formula	symmetry	system	functional	result
C₄CuGaNP₃	R3m	-	GAM	direction-averaged optical dielectric constant 3.317; polarization-averaged long-wavelength refractive index 1.821; birefringence n∥ − n⊥ relative to the optic axis -0.239
ZrNbIn intermetallic	I4mm	-	r²SCAN	volumetric mass density 7.940 g cm⁻³; average distance from each atom to its closest neighbor 2.982 Å; unit-cell parameter a 3.600 Å; length of lattice vector c 9.646 Å; avg. NN distance at the Zr site (14 neighbors) 3.214 Å
magnesium vanadium sulfide (MgV₂S₆)	C2/m	-3% biaxial strain in the (001) plane	GGA-PBEsol	E_strain 8.114 meV/atom; average in-plane stress (σxx + σyy)/2 (tensile > 0) -1.974 GPa
gallium aluminum oxide (GaAlO₃)	R3m	at 1 GPa	rev-vdW-DF2	ΔV/V -4.091 %